Simulation summary

Crystal  Symmetry  Theory  Lattice constant a [Å]  Lattice constant b [Å]  Lattice constant c [Å]
manganese cobalt nitride (Mn2Co2N)  Cmmm  PBEsol  5.639  6.385  2.752